According to BLYP, Re2O7 (space group P212121) (remark: it relaxed far from the starting structure) has a formation energy of -1.7 eV/atom. As measured, it has a formation enthalpy of -296.7 kcal/mol (298 K, recommended mean of two measurements).